Computed values

1. hexagonal Ti$_{6}$Ga$_{2}$As in P-62m, hexagonal: DFT-r2SCAN 11 component of the elastic stiffness tensor in Voigt notation 240 GPa, 12 component of the elastic stiffness tensor in Voigt notation 81.2 GPa, 13 component of the elastic stiffness tensor in Voigt notation 96.0 GPa, 33 component of the elastic stiffness tensor in Voigt notation 193 GPa, 44 component of the elastic stiffness tensor in Voigt notation 90.7 GPa
2. BaAgZnF6 in C2: DFT-r2SCAN electron effective mass m* 21.00 m_e
3. monoclinic La$_{4}$InGe in C2/c, monoclinic: DFT-r2SCAN ⟨V$_{Bader}$⟩(La) 30.9 Å^3, ⟨V$_{Bader}$⟩(In) 42.7 Å^3, ⟨V$_{Bader}$⟩(Ge) 30.0 Å^3
4. C16H13FO3S in P-1: r2SCAN+rVV10 shortest C–H bond length 1.08 Å, shortest C–F bond length 1.36 Å, shortest C–O bond length 1.36 Å, first-neighbor distance r(C–C) 1.37 Å, shortest O–S bond length 1.44 Å